Computed values

| Formula | Symmetry | System | Theory | Remark | Result |
|---|---|---|---|---|---|
| HgCu2O4 | I41/amd, no. 141 | neutral Hg-on-Cu antisite defect, 28-atom supercell, elemental reference states | DFT-HSE06 | doubtful: it includes the strain energy of another functional's geometry | formation enthalpy 2.2 eV |
| GaMo2C MAX phase | - | In atom occupying a Mo lattice site, on 1 of 16 sublattice sites | DFT-r2SCAN | - | substitutional energy 2.4 eV |
| Ga4Ag2Sc3(001) slab | C2/m, no. 12 | t_film = 21.8 Å | DFT-r2SCAN | - | calculated band gap 0.0 eV |
| Ga6ZrMg | P4/mmm, no. 123 | Cd atom occupying a Ga lattice site (site 2 of 2), on 1 of 24 sublattice sites | DFT-r2SCAN | - | mean density of states in a window of roughly ±0.4 eV centred on E_F 0.339 states/eV per atom |